DFT results

Zn4Ga4Sn (C2/m) by r2SCAN meta-GGA => L* 93, CIELAB a* 0.00, yellowness (b*) -1, CIELAB chroma 1
HfSnBi (P4/nmm) by r2SCAN+rVV10 => L* 76, CIELAB a* -1, yellowness (b*) -1, CIELAB chroma 2
IrCu4Zn4 (I4/mmm) by r2SCAN meta-GGA => L* 85, CIELAB a* -2, yellowness (b*) 8, CIELAB chroma 8
LaRu2Zn2C (P4/mmm) by r2SCAN meta-GGA => L* 75, CIELAB a* 0.00, yellowness (b*) 2, CIELAB chroma 2
CaPd3Al2 (P6/mmm) by r2SCAN meta-GGA => L* 87, CIELAB a* -2, yellowness (b*) 13, CIELAB chroma 13
FeNi6Zn2 (P-62m) by r2SCAN meta-GGA => L* 83, CIELAB a* 0.00, yellowness (b*) 2, CIELAB chroma 2
NiPt (I4_1/amd) by r2SCAN meta-GGA => L* 87, CIELAB a* 0.00, yellowness (b*) 5, CIELAB chroma 5
Sc3Ag2Zn9 (Immm) by r2SCAN meta-GGA => L* 81, CIELAB a* 1, yellowness (b*) 10, CIELAB chroma 10
NiRhPt2 (I4/mmm) by r2SCAN meta-GGA => L* 89, CIELAB a* -2, yellowness (b*) 5, CIELAB chroma 5
Ag4SnP10 (R3m) by r2SCAN meta-GGA => L* 69, CIELAB a* -3, yellowness (b*) 1, CIELAB chroma 3
Pd2CuAgAu4 (P4/mmm) by r2SCAN meta-GGA => L* 79, CIELAB a* 1, yellowness (b*) 5, CIELAB chroma 6
V4AuC3 (P63/mmc) by r2SCAN meta-GGA => L* 80, CIELAB a* 1, yellowness (b*) 7, CIELAB chroma 7
Fr2NaHgF6 (Fm-3m) by r2SCAN meta-GGA => L* 43, CIELAB a* -14, yellowness (b*) -17, CIELAB chroma 22
Ca2ZnAl7 (P4mm) by r2SCAN meta-GGA => L* 82, CIELAB a* 1, yellowness (b*) -4, CIELAB chroma 4
tin ditelluride (R-3m) by r2SCAN+rVV10 => L* 72, CIELAB a* -2, yellowness (b*) 14, CIELAB chroma 14
HfTeSe (P3m1) by r2SCAN+rVV10 => L* 75, CIELAB a* -1, yellowness (b*) 27, CIELAB chroma 27
BaRh2In2 (C2/m) by r2SCAN meta-GGA => L* 80, CIELAB a* 1, yellowness (b*) 0.00, CIELAB chroma 1
ErCo3Si2 (Imma) by r2SCAN meta-GGA => L* 75, CIELAB a* 3, yellowness (b*) 5, CIELAB chroma 6
NbPd12Ga3 (P4/mmm) by r2SCAN meta-GGA => L* 84, CIELAB a* -1, yellowness (b*) 4, CIELAB chroma 4
La2HfRh3As4 (P-4m2) by r2SCAN meta-GGA => L* 72, CIELAB a* 2, yellowness (b*) 0.00, CIELAB chroma 2
Li4AgGaAl2 (P-4m2) by r2SCAN meta-GGA => L* 68, CIELAB a* 2, yellowness (b*) -12, CIELAB chroma 12
bismuth arsenide (Fm-3m) by r2SCAN+rVV10 => L* 98, CIELAB a* 0.00, yellowness (b*) 0.00, CIELAB chroma 0.00
YAg8Zn4 (I4/mmm) by r2SCAN meta-GGA => L* 90, CIELAB a* 0.00, yellowness (b*) 8, CIELAB chroma 8
VCrMnSi (F-43m) by r2SCAN meta-GGA => L* 78, CIELAB a* 0.00, yellowness (b*) -3, CIELAB chroma 3
Zr2Ag4Zn3 (Fmmm) by r2SCAN meta-GGA => L* 78, CIELAB a* 1, yellowness (b*) 6, CIELAB chroma 6
Ba3Au4Al4 (I-43m) by r2SCAN meta-GGA => L* 77, CIELAB a* -1, yellowness (b*) 3, CIELAB chroma 3
ScZnGa5 (P4/mmm) by r2SCAN meta-GGA => L* 88, CIELAB a* 0.00, yellowness (b*) 3, CIELAB chroma 3
Ta3Pd7Au2 (I4/mmm) by r2SCAN meta-GGA => L* 78, CIELAB a* -1, yellowness (b*) 0.00, CIELAB chroma 1
ScMoB4 (Immm) by r2SCAN meta-GGA => L* 77, CIELAB a* -3, yellowness (b*) 6, CIELAB chroma 6
La3Ir2Zn3 (Cmcm) by r2SCAN meta-GGA => L* 78, CIELAB a* 0.00, yellowness (b*) 1, CIELAB chroma 1
RuPd (P4/nmm) by r2SCAN meta-GGA => L* 90, CIELAB a* 0.00, yellowness (b*) 3, CIELAB chroma 3
LaNi2Pt3 (P6/mmm) by r2SCAN meta-GGA => L* 82, CIELAB a* 4, yellowness (b*) 2, CIELAB chroma 5